r2SCAN+rVV10 run on methylated amorphous SiO2 with 2.8 Si-CH3/nm² and 1.4 OH/nm² (model of SiOCH), SiH2I2 adsorbed, 1.45 nm² cell (remark: one patch of a glass that a learned potential made; the slab may have a lower form) finished: change in the cell's dipole moment on adsorption (positive if its positive end points outward) = -0.10 e Å, ZPE correction to the adsorption energy = 0.02 eV, entropy of adsorption in the harmonic approximation at 250 °C and 1 bar = -173 J/(mol K)
r2SCAN+rVV10 run on NH2/NH-terminated amorphous Si3N4 (4.3 NH2/nm², 4.3 NH/nm²), imidazole adsorbed, 1.16 nm² cell (remark: one patch of a glass that a learned potential made; the slab has a lower form) finished: change in the cell's dipole moment on adsorption (positive if its positive end points outward) = -0.31 e Å, ZPE correction to the adsorption energy = 0.06 eV, entropy of adsorption in the harmonic approximation at 250 °C and 1 bar = -171 J/(mol K)